Computed values

1. Co2Si (dicobalt silicide) in Pnma, orthorhombic, Co lattice sites left vacant at random, defect concentration 5% on the Co sublattice, 3.1 per 100 sites overall, FM starting configuration: PBEsol density 7.69 g/cm^3, volume dilatation referred to a perfect lattice of as many sites (uncertain by no less than 0.5 percentage points) -1.2 %
2. solid Pt(C11H21N2)(allyl) (C11H21N2 has SMILES CC(=CC(C)=NC(C)C)[N-]C(C)C), molecular crystal, sp. gr. P21/c, Z(primitive) = 4, assumed isotypic with the Pd analogue: rev-vdW-DF2 density 1.915 g/cm^3, lattice constant along the unique axis 17.087 Å
3. polar orthorhombic (Pca21) ZrO2 with Ba on 6.25% of the cation sites and Nb on 12.5% of the cation sites, stress-free, one quasi-random Zr26Nb4Ba2O64 cell: r²SCAN+rVV10 density 6.078 g/cm^3, effective frequency of the polar lattice vibrations 283 cm⁻¹
4. Ni3Al (trinickel aluminide) in Pm-3m, cubic, randomly distributed O interstitials, c = 2.9/100 per lattice site, FM starting guess: PBEsol density 7.64 g/cm^3, volume dilatation referred to a perfect lattice of as many sites (uncertain by no less than 0.5 percentage points) 2.3 %
5. solid Y(ptac)3(bipy), molecular crystal, sp. gr. P-1, Z(primitive) = 2, assumed isotypic with the Er analogue: rev-vdW-DF2 density 1.497 g/cm^3
6. monoclinic P21/c HfO2 with 3.12% Mg substitution on the cation sublattice and, on the O sublattice, 1.56% charge-compensating plus 1.56% uncompensated vacancies, zero pressure, one Hf31MgO62 SQS: r²SCAN+rVV10 density 9.955 g/cm^3, effective frequency of the polar lattice vibrations 348 cm⁻¹
7. solid C20H44Cl2N4Si2 (SMILES CC(C)(C)N1CCN(C(C)(C)C)[Si]1(Cl)[Si]1(Cl)N(C(C)(C)C)CCN1C(C)(C)C), P21/c molecular crystal with 4 formula units in the primitive unit cell: rev-vdW-DF2 density 1.220 g/cm^3, lattice constant along the unique axis 16.704 Å
8. Al3Ti (titanium trialuminide) in I4/mmm, tetragonal, disorder due to antisite defects, D0₂₂, long-range order parameter S = 0.50 (S = 1 fully ordered, S = 0 random), ferromagnetic starting moments: PBEsol (remark: a cell changed shape, which a film might not allow; relaxed without spin) density 3.36 g/cm^3, volume dilatation referred to a perfect lattice of as many sites (uncertain by no less than 0.5 percentage points) 2.2 %
9. NiSi (nickel monosilicide) in Pnma, orthorhombic, randomly distributed Ru_Ni substitutional defects, concentration 12% on the nickel sublattice, 6.2 per 100 sites overall: PBEsol (remark: a cell changed shape, which a film might not allow) density 6.32 g/cm^3, volume dilatation referred to a perfect lattice of as many sites (uncertain by no less than 0.5 percentage points) 2.2 %
10. solid Pd(C11H5F6N2)(hfac) (C11H5F6N2 has SMILES FC(F)(F)c1cc(C(F)(F)F)c(-c2ccccn2)[n-]1), molecular crystal, space group P-1, 8 formula units per primitive cell: rev-vdW-DF2 density 2.136 g/cm^3
11. solid V(C13H19)2 (C13H19 has SMILES C=C(C)[CH-]C1=CCC2CC1C2(C)C), molecular P212121 phase with a 8-formula-unit primitive cell: rev-vdW-DF2 density 1.242 g/cm^3, smallest lattice constant 12.014 Å, middle lattice constant 14.930 Å, greatest of the three unit-cell edge lengths 23.949 Å
12. AlIr in Pm-3m, cubic, randomly distributed Ti_Al substitutional defects, concentration 12% on the aluminum sublattice, 6.1 per 100 sites overall: PBEsol (remark: a cell changed shape, which a film might not allow) density 13.5 g/cm^3, volume dilatation referred to a perfect lattice of as many sites (uncertain by no less than 0.5 percentage points) 1.6 %
13. RuAl (ruthenium monoaluminide) in Pm-3m, cubic, randomly distributed Pt_Ru substitutional defects, concentration 24% on the ruthenium sublattice, 11.8 per 100 sites overall: PBEsol density 9.36 g/cm^3, volume dilatation referred to a perfect lattice of as many sites (uncertain by no less than 0.5 percentage points) 1.0 %
14. Pca2₁ Hf0.5Zr0.5O2 with 12.5% Tm on cation sites, compensated by vacancies on 3.12% of O sites, zero pressure, one Hf14Zr14Tm4O62 SQS: r²SCAN+rVV10 density 8.291 g/cm^3, effective frequency of the polar lattice vibrations 287 cm⁻¹
15. Al in Fm-3m, randomly placed S atoms on Al sites, 12.0 per 100 lattice sites: PBEsol (remark: the lattice partly rebuilt itself on relaxing; a cell changed shape, which a film might not allow) density 2.67 g/cm^3, volume dilatation referred to a perfect lattice of as many sites (uncertain by no less than 0.5 percentage points) 5.9 %
16. solid Ru(C5Me5)(CO)2Cl, molecular crystal, P-1, Z = 2 (primitive cell), ordered model of the disordered structure: rev-vdW-DF2 density 1.722 g/cm^3, Γ-point frequency of the lowest optical branch 31 cm⁻¹